Compound; Space group; Functional; Result
BiScO4; P2/c; r2SCAN; "formation energy relative to the convex hull 23 meV atom⁻¹; E_coh per atom 5.08 eV per atom; D_calc 6.97 g/cc; heat of formation with spin-orbit effects included -2.059 eV per atom"
Ta8W; I4/mmm; r2SCAN; ρ(300 K) 18.0 μΩ-cm